Y3GaSe2 in Immm was studied in PBEsol, where its heat of formation equals -1.5 eV per atom.
TaVNi12In2 in I4/mmm was studied in r²SCAN, where its heat of formation equals -0.2 eV per atom.
CsRbNaYCl6 in F-43m was studied in LDA, where its heat of formation equals -2.3 eV per atom.
Mo2CoNi2Si4 in P3m1 was studied in PET-OMat-S (machine-learned potential), where its heat of formation equals -0.1 eV per atom.
MnNi6In in P4/mmm was studied in r²SCAN, where its heat of formation equals -0.1 eV per atom.
NbNi4 in R-3m was studied in HSE06 (remark: doubtful: the cell isn't fully relaxed), where its heat of formation equals 0.1 eV per atom.
YCoZn4 in F-43m was studied in MACE-MPA-0 (machine-learned potential), where its heat of formation equals -0.2 eV per atom.
TaRhCu4 in F-43m was studied in r²SCAN, where its heat of formation equals -0.2 eV per atom.
Within LDA, PbSi8C in R3m is found to have a heat of formation of 0.4 eV per atom.
CB4Cl6O in R3m was studied in r2SCAN+rVV10, where its heat of formation equals -0.8 eV per atom.
Pd2AgSn in P4/mmm was studied in SCAN+rVV10, where its heat of formation equals -0.3 eV per atom.
β-Zn2V2O7 in C2/m was studied in PBEsol, where its heat of formation equals -2.1 eV per atom.
NaSbSe2 in R-3m was studied in HSE06 (remark: doubtful: it includes the strain energy of another functional's geometry), where its heat of formation equals -0.7 eV per atom.
Mn2Rh3Sb in P-3m1 was studied in PET-OMat-S (machine-learned potential), where its heat of formation equals -0.3 eV per atom.
Within PET-OMat-S (machine-learned potential), Ag7Pb in Fm-3m is found to have a heat of formation of 0.0 eV per atom.
TaTiW2 in Fm-3m was studied in r²SCAN, where its heat of formation equals 0.0 eV per atom.
Within vdW-DF-C09, HfSn4Se10 in P-3m1 (remark: doubtful: it includes the strain energy of another functional's geometry) is found to have a heat of formation of -0.6 eV per atom.
Ti2Mo8AlNi in P-1 was studied in HSE06, where its heat of formation equals 0.0 eV per atom.
Ag2Zn2AlGaTe6 in P1 was studied in PBEsol, where its heat of formation equals -0.3 eV per atom.
TiV2C2 in Immm was studied in HSE06 (remark: doubtful: it includes the strain energy of another functional's geometry), where its heat of formation equals -0.8 eV per atom.
ZrTa3C4 in C2/m was studied in PET-OMAD-S (machine-learned potential), where its heat of formation equals -0.8 eV per atom.
Within LDA, TiPt3 in Pmmn (remark: doubtful: it includes the strain energy of another functional's geometry) is found to have a heat of formation of -0.8 eV per atom.
Within PBEsol+D3(BJ), Cu2AgAsSeS3 in Cm (remark: doubtful: it includes the strain energy of another functional's geometry) is found to have a heat of formation of -0.2 eV per atom.
Au2CdGeSe3Te in Cm was studied in MACE-MPA-0 (machine-learned potential), where its heat of formation equals -0.2 eV per atom.
Within r²SCAN, HfAgSiAs in P4/nmm is found to have a heat of formation of -0.5 eV per atom.
Sr2HgAsSb in Cmc21 was studied in BEEF-vdW, where its heat of formation equals -0.8 eV per atom.
Sr4Mg4SnPb3 in Pm was studied in r²SCAN, where its heat of formation equals -0.6 eV per atom.
rhombohedral B13C2 was studied in PBEsol, where its heat of formation equals -0.1 eV per atom.
In6P3AsSb2 in P3m1 was studied in MS2 (remark: doubtful: it includes the strain energy of another functional's geometry), where its heat of formation equals -0.1 eV per atom.
As measured, K3AlF6 (I41/a) has a formation enthalpy of -3326.3 kJ/mol, or -3.4475 eV/atom (298 K). K3AlF6 in I4/mmm was studied in HSE06, where its heat of formation equals -3.2 eV per atom.
Within PBEsol, CaNi2Sb2 in P4/nmm is found to have a heat of formation of -0.5 eV per atom.
Within PBEsol, PbHg5S4Se2 in P3m1 is found to have a heat of formation of -0.2 eV per atom.